A freestanding sheet of HfSeHBr [R3m] (2 monolayers) was studied in HSE06+D3(BJ) (remark: doubtful), where its E_vac − E_VBM equals 6.62 eV.

The (10-10) surface of AgAlO2 [P63/mmc] (5.0 Å film) was studied in DFT-PBEsol, where its E_vac − E_VBM equals 5.15 eV.